Simulation summary

InGaZnO$_{4}$ (amorphous), O atom (bonded to 3 In and 1 Ga; 3.04 Å from the defect) at interstitial H (charge +1; as a hydroxyl; nearest metals In at 2.4 Å, In at 2.6 Å, Ga at 2.9 Å, In at 3.0 Å and Ga at 3.1 Å)
functional: DFT-r2SCAN
remark: not checked against measurements; a learned potential made the glass; without the cell's charged background, about 0.2 eV higher per unit of positive charge; with the core hole its sign may differ
O 1s BE shift (initial state only) vs. mean O BE of the defect-free film: 0.33 eV
initial-state O 1s core-level binding energy shift relative to the same atom in the defect-free structure: 0.36 eV

amorphous In-Zn oxide (In:Zn = 1:1), O atom (bonded to 1 In and 2 Zn; 2.94 Å from the defect) at interstitial H (charge +1; as a hydroxyl; nearest metals In at 2.6 Å, Zn at 2.6 Å, In at 2.7 Å, In at 2.9 Å and In at 3.0 Å)
functional: DFT-r2SCAN
remark: not checked against measurements; a learned potential made the glass; includes a lasting rearrangement of the glass; without the cell's charged background, about 0.2 eV higher per unit of positive charge; with the core hole its sign may differ
O 1s BE shift (initial state only) vs. mean O BE of the defect-free film: -0.36 eV
initial-state O 1s core-level binding energy shift relative to the same atom in the defect-free structure: 0.15 eV

amorphous InGaO_x (In/Ga = 1/1), O atom (bonded to 1 In and 2 Ga; to 2 In and 1 Ga without the defect; 2.98 Å from the defect) at an O vacancy holding one H (charge +1; as H on metal; the missing O was bonded to 1 In and 2 Ga; nearest metals Ga at 1.8 Å, Ga at 2.2 Å, In at 2.5 Å, Ga at 2.8 Å and In at 3.6 Å)
functional: DFT-r2SCAN
remark: not checked against measurements; a learned potential made the glass; without the cell's charged background, about 0.2 eV higher per unit of positive charge; with the core hole its sign may differ
O 1s BE shift (initial state only) vs. mean O BE of the defect-free film: -0.47 eV
initial-state O 1s core-level binding energy shift relative to the same atom in the defect-free structure: 0.09 eV